{"compound": "double perovskite La2CoIrO6", "method": "r2SCAN meta-GGA", "on-site magnetic moment m_Co [μ_B]": 2.61, "on-site magnetic moment m_Ir [μ_B]": 0.43}